nitrogen substituting for oxygen near the interface of amorphous HfO₂ on amorphous In₃GaZn₂O₈, mixed Ga/In/Zn coordination (1/2/1), 6.4 Å inside a-In₃GaZn₂O₈ from interface 1 by HSE06 (remark: one site in one model; one charge is only metastable; the glass itself may hold the carrier; includes a wider rearrangement of the stack; this method missed its lab check) => (+2/+1) charge transition level above the a-In₃GaZn₂O₈ VBM 2.42 eV, E_CBM(a-In₃GaZn₂O₈) − ε(+2/+1) -0.16 eV, (+2/+1) charge transition level above the a-HfO₂ VBM 2.58 eV, E_CBM(a-HfO₂) − ε(+2/+1) 2.98 eV